PBEsol gives Cr<sub>3</sub>Si(110) surface (space group Fm-3m) (8.0 Å thick film) (remark: doubtful) an E<sub>vac</sub> − E<sub>F</sub> of 4.70 eV. Experimentally, Cr3Si (phase not stated) has a work function of 3.23 eV (1400 K, thermionic emission).

PBE+D4 gives GaIn<sub>4</sub>Sb<sub>5</sub> (space group Imm2) a volume per atom of 33.9 Å^3/atom.

HSE06@PBE gives KNa<sub>2</sub>AuO<sub>2</sub>(001) surface (space group Pnnm) (5.9 Å thick film) a valence band maximum below the vacuum level of 4.37 eV.

PBE predicts that AuGaGeTe<sub>3</sub>Se (space group P1) has an average nearest-neighbor distance around Te (CN = 3) of 2.693 angstrom.

revPBE predicts that tetragonal YOCl(100) surface (9.8 Å thick film) has a computed VBM–CBM gap of 4.25 eV.

r²SCAN+D4 predicts that a neutral P vacancy in zinc-blende InP (space group F-43m) (32-atom cell, P-rich) (remark: doubtful: it includes the strain energy of another functional's geometry) has an energy of formation of 3.27 eV.

LDA gives a P dopant on a Si site (site 5 of 5) in Si<sub>5</sub>C<sub>3</sub>Ge<sub>2</sub> (space group Cm) (1/15 substitution) a density of electronic states g(E) within roughly 0.4 eV on either side of the Fermi level of 0.139 states/eV per atom.

PBE gives TaNbN<sub>2</sub>(010) surface (space group Imm2) (8.6 Å thick film) an E<sub>vac</sub> − E<sub>F</sub> of 4.87 eV.